Simulation summary

r²SCAN+rVV10//rev-vdW-DF2 gives cyclo[CH(SiCl3)CHCHCHCH]* on Ni-terminated δ-Ni2Si(100) (b < a < c setting) (remark: the same calculation in rev-vdW-DF2 missed its lab check) an adsorption energy (negative if bound) of -2.46 eV and a formation energy (against HCl(g), SiH4(g), CH4(g) and H2(g)) of 1.62 eV. rev-vdW-DF2 gives MoI3 on Mo(111) (remark: this method missed its lab check) an adsorption energy (negative if bound) of -8.55 eV and a formation energy (against Mo(s), HI(g) and H2(g)) of -7.67 eV. RPBE//rev-vdW-DF2 gives MoF3 on Si-terminated Mo5Si3(110) (remark: the same calculation in rev-vdW-DF2 missed its lab check) an adsorption energy (negative if bound) of -2.11 eV and a formation energy (against Mo(s), HF(g) and H2(g)) of -1.16 eV. rev-vdW-DF2 predicts that HF adsorbed on Rh(111) with an N precoverage of 6.0 nm⁻² (periodic surface cell of 1.01 square nanometres) (remark: this method missed its lab check on clean surfaces; the layer rearranges into a lower form than its reference) has an adsorption energy (negative if bound) of -0.22 eV and a change in adsorption energy from the clean surface (positive if weaker) of -0.03 eV. r²SCAN+rVV10 gives Co(CO)3(NO) on clean anatase TiO2(101) (molecular adsorption, coverage 0.86 nm⁻²) (remark: not checked against measurements) an adsorption energy (negative if bound) of -0.76 eV. r²SCAN+rVV10 predicts that NH adsorbed on β-Si3N4(0001) with 6.0 NH2 and 6.0 NH per nm² (molecular adsorption, coverage 0.67 nm⁻²) (remark: not checked against measurements; at best metastable, as a reacted form is lower in r2SCAN+rVV10) has an adsorption energy (negative if bound) of -1.22 eV. rev-vdW-DF2//r²SCAN+rVV10 gives HF/Ge(100)-p(2×2), clean surface with buckled dimers (molecular adsorption, coverage 0.78 nm⁻²) (remark: the same calculation in r2SCAN+rVV10 missed its lab check) an adsorption energy (negative if bound) of -0.25 eV. r²SCAN+rVV10//rev-vdW-DF2 predicts that cyclopentadiene adsorbed on Al/Rh-terminated RhAl(110) (remark: the same calculation in rev-vdW-DF2 missed its lab check) has an adsorption energy (negative if bound) of -1.94 eV and a formation energy (against CH4(g) and H2(g)) of 4.82 eV. HSE06-D3//r²SCAN+rVV10 gives SiH4 adsorbed on a clean amorphous Al2O3 surface (molecular adsorption, coverage 0.90 nm⁻²) (remark: not checked against measurements; one small patch, and a learned potential made the glass; at best metastable, as a reacted form is lower in r2SCAN+rVV10) an adsorption energy (negative if bound) of -0.48 eV. rev-vdW-DF2 gives Al(C2H5)I2 on the Al-terminated (001) surface of θ-phase CuAl2 (remark: this method missed its lab check) an adsorption energy (negative if bound) of -1.99 eV and a formation energy (against Al(s), CH4(g), HI(g) and H2(g)) of -2.53 eV. rev-vdW-DF2 gives BCl3 adsorbed on bare Pd(111) (coverage 0.95 per nm², intact) (remark: the same calculation in r2SCAN+rVV10 missed its lab check) an adsorption energy (negative if bound) of -1.26 eV. rev-vdW-DF2//r²SCAN+rVV10 predicts that Si(OEt)4 adsorbed on hydroxylated monoclinic ZrO2(-111), with 4.5 bridging OH per nm² (molecular adsorption, coverage 0.75 nm⁻²) (remark: not checked against measurements; a bond of the surface opens) has an adsorption energy (negative if bound) of -2.09 eV. ωB97M-V//r²SCAN+rVV10 predicts that clean alpha-phase MoO3(010) substrate after SiCl4 adsorption (molecular adsorption, coverage 0.77 nm⁻²) (remark: not checked against measurements) has an adsorption energy (negative if bound) of -0.36 eV. optB88-vdW//rev-vdW-DF2 gives atomic Cl adsorbed on Ru(0001) (remark: the same calculation in rev-vdW-DF2 missed its lab check) an adsorption energy (negative if bound) of -3.94 eV and a formation energy (against HCl(g) and H2(g)) of -1.73 eV. ωB97M-V//r²SCAN+rVV10 predicts that ClF3 adsorbed on bare α-quartz SiO2(0001), closed by siloxane bridges (coverage 0.70 per nm², intact) (remark: not checked against measurements) has an adsorption energy (negative if bound) of -0.32 eV. optB88-vdW//rev-vdW-DF2 gives cyclo[CH(SiH3)CHCHCHCH] on Ru/Si-terminated RuSi(110) in the CsCl structure type (remark: the same calculation in rev-vdW-DF2 missed its lab check) an adsorption energy (negative if bound) of -2.14 eV and a formation energy (against SiH4(g), CH4(g) and H2(g)) of 3.83 eV.